{"compound": "NaAlSe2", "space_group": "C2/m", "system": "neutral Se vacancy (4-fold site), 32-atom cell", "method": "LDA", "calculated widest gap near the Fermi level [eV]": 1.803, "calculated gap between filled and empty levels [eV]": 1.803}